Simulation summary

Compound, Symmetry, System, Method, Calculated band-gap energy [eV]
TaNb2Al9, C2/m, "(100) surface, 4.3 Å film", TASK, 0.0